Lead substituting for copper (Pb_Cu) in orthorhombic CuAuO (Cmme) (1 in 8) was studied in PBE+U, where its computed widest gap near the Fermi level equals 0.591 eV and its computed gap between filled and empty levels equals 0.000 eV.